First-principles data

SiTe in Cmc2$_1$ by r2SCAN+rVV10 -> total magnetic moment per atom 0.0 μ_B/atom
ordered Sc$_{1.5}$Al$_{0.5}$N in P6$_3$/mmc by r²SCAN -> enthalpy of formation -1.6 eV per atom
Ga8As7P in F-43m by r²SCAN -> ρ 5.15 g/cc, E$_{compound}$ − E$_{competing}$ phases 3 meV per atom, cohesive energy 3.35 eV per atom
Gd4PbSb2 in I-42d, (310) surface by r2SCAN+rVV10 -> γ$_{surf}$ 1.1 J/m2